Simulation summary

## yttrium copper selenide (Y2CuSe) (R-3m, rhombohedral)
MS1 results
mean density of states in a window of roughly ±0.4 eV centred on E_F: 0.699 states/eV per atom